formula	space group	case	theory	remark	result
Y2ScInN4	Cmmm	+2.4% biaxial strain in the (001) plane	r2SCAN meta-GGA	doubtful	ε∞ (isotropic average) 8.774; long-wavelength refractive index n∞ averaged over polarisation directions 2.962
Mg3Ca	Pm-3m	on the lattice of Mg3Y	r2SCAN meta-GGA	without LO-TO splitting	top zone-centre optical mode 251 cm^-1
cubic Fe₇Ni	Im3̄m	-	PBEsol+DMFT	-	highest long-lived on-site d-electron moment in the paramagnetic (PM) phase 2.076 μB; maximum instantaneous local moment of a d shell 2.503 μB
tetragonal Cs₂SeF₂Cl₄	I4/mmm	-	r²SCAN+D3(BJ)-ATM	-	cell volume per atom 28.2 Å³ per atom
tetragonal Ti₂WIn	P4/mmm	-	optB88-vdW	without LO-TO splitting	top zone-centre optical mode 278 cm^-1
trigonal LiInTe₂	P3̄m1	-	PBE0+SOC	-	cell volume per atom 27.0 Å³ per atom
rhombohedral ZnPbO₃	R3̄	-	DFT (PBEsol)	-	cell volume per atom 12.3 Å³ per atom
Ba2SrMg6N6	P-31m	-	PET-OMat-S+D3(BJ) (machine-learned potential)	-	polycrystalline transverse sound velocity 3.997 km s⁻¹; elastic Debye temperature θD 530.2 K
orthorhombic TiPtPd₂	Cmcm	lattice fixed to that of TiPtNi₂	DFT (PBEsol)	-	mean density of states in a window of roughly ±0.2 eV centred on EF 0.334 states/eV per atom
tetragonal TaRh₂Al₃	P4/mmm	-	PET-MAD-S 1.6 (machine-learned potential)	-	B0 170 GPa
Ru2CuNi	Pmm2	-	r2SCAN meta-GGA	-	enthalpy of formation 0.15 eV/atom
orthorhombic Mg₃ZnO₄	Imm2	-	RS-DDH	-	calculated band-gap energy 5.32 eV
monoclinic Al₂Cu	C2/m	-	OFR2	-	mean density of states in a window of roughly ±0.2 eV centred on EF 0.303 states/eV per atom
tetragonal AgPbSeF	P4/nmm	-1.5% equibiaxial strain in (001), other strain components zero	r²SCAN+rVV10+SOC	-	strain energy Es 4.739 meV per atom; average in-plane normal stress (+ tensile, − compressive) -2.649 GPa
trigonal LaRhPoO₆	P312	-	DFT (PBEsol)	without LO-TO splitting	top zone-centre optical mode 637 cm^-1
orthorhombic Pb₂ZnSSe₂	Imm2	-	DFT-LDA	-	enthalpy of formation -0.46 eV/atom